DFT results

At the r2SCAN level, Zn2Sc2Zr [I4/mmm] shows a density of states N(E) averaged over approximately EF ± 0.2 eV of 0.803 states/eV per atom, a Drude plasma energy ħω_p averaged over directions of 3.533 eV, an intraband plasma energy for polarisation parallel to the basal plane of 3.907 eV, an intraband plasma frequency ωp (E ∥ c) of 2.631 eV, an orientationally averaged ρλ figure of merit of 15.73 10⁻¹⁶ Ω m² and a bulk resistivity × MFP, basal plane of 12.81 10⁻¹⁶ Ω m².